{"formula": "Ga7Sb5As2", "sg": "R3m, #160", "case": "at a pressure of 2 GPa", "xc": "PBEsol", "volume [Å^3/atom]": 26.0}
{"formula": "RbLiCl2", "sg": "P4/nmm", "xc": "PBEsol", "volume [Å^3/atom]": 25.3}
{"formula": "SrSiAsP", "sg": "I2_12_12_1, #24", "xc": "r2SCAN+D3(BJ)", "volume [Å^3/atom]": 23.7}
{"formula": "B4As3N", "sg": "P-43m, #215", "xc": "r2SCAN+rVV10", "volume [Å^3/atom]": 11.4}
{"formula": "yavapaiite-type BaZrP2O8", "xc": "r2SCAN+D3(BJ)", "volume [Å^3/atom]": 14.8}
{"formula": "Y3LuO6", "sg": "P3m1, #156", "xc": "MACE-MPA-0 (machine-learned potential)", "volume [Å^3/atom]": 13.6}
{"formula": "Li2AlGaSe4", "sg": "I-4, #82", "xc": "PET-OMAD-S (machine-learned potential)", "volume [Å^3/atom]": 22.9}
{"formula": "Na2HgSiS2Se2", "sg": "Fmm2", "xc": "PBEsol", "volume [Å^3/atom]": 25.9}